Task: estimate the DFT-LDA result for MgIrZn$_2$(100) surface (I4/mmm) (5.7 Å thick) (remark: doubtful).
Answer: density of states within about 0.2 eV of the Fermi level 0.460 states/eV per atom

Q: What does r²SCAN give for a Ru$_\text{Rh}$ center in A15 Cr$_3$Rh (1/8 substitution) (remark: doubtful: the cells may be in different spin or electronic states, so their differences needn't come from the stated change)?
A: The substitution energy is 0.0 eV.

Q: What does r2SCAN+SOC give for CsAc$_2$F$_7$ (Cmmm) (remark: doubtful: it includes the strain energy of another functional's geometry)?
A: The formation energy is -4.1 eV/atom.

Q: What does HSE give for LaCrFeP$_2$ (I-4m2)?
A: The density of states within about 0.4 eV of the Fermi level is 0.377 states/eV per atom, the spin polarisation near the Fermi level is 9.90 % and the largest spin moment on one atom is 2.552 μB.